Calculated properties

Br-substituted H/4H-SiC(000-1) (one H atop each outermost C, 9.2 H per nm² replaced), reaction H(surface) + 1/2 Br2(g) → Br(surface) + 1/2 H2(g), periodic surface cell, 0.98 nm² in area / RPBE//r²SCAN+rVV10 (remark: r2SCAN+rVV10 missed its lab check on metals; a rebuilt layer, which a real surface needn't reach; on the hexagonally stacked one of this polytype's two terraces) / cumulative average reaction energy up to this coverage, starting from zero: 1.26 eV
hydroxylated rutile SnO2(110), with 4.7 terminal OH and 4.7 bridging OH per nm², after replacing 4.7 OH per nm² by Br, reaction OH(surface) + 1/2 Br2(g) → Br(surface) + 1/2 O2(g) + 1/2 H2(g), 1.29 nm² cell / rev-vdW-DF2//r²SCAN+rVV10 (remark: not checked against measurements; sensitive to the slab's thickness) / cumulative average reaction energy up to this coverage, starting from zero: 1.71 eV
H-covered GaAs(110) at a coverage of 17.7 H atoms/nm², starting from the clean surface, reaction 1/2 H2(g) → H(surface), periodic surface cell, 1.35 nm² in area / r²SCAN+rVV10 (remark: this method missed its lab check on metals; a rebuilt layer, which a real surface needn't reach) / cumulative average reaction energy up to this coverage, starting from zero: 0.11 eV / average reaction energy from 13.3 per nm² to this coverage: 0.41 eV
Ge(100)-(2×1) with singly Cl-capped dimer atoms and 1.6 O/nm² adsorbed, reaction 1/2 O2(g) → O(surface), periodic surface cell, 1.28 nm² in area / r²SCAN+rVV10 (remark: this method missed its lab check on metals; a rebuilt layer, which a real surface needn't reach) / cumulative average reaction energy up to this coverage, starting from zero: -2.61 eV / average reaction energy from 0.8 per nm² to this coverage: -2.60 eV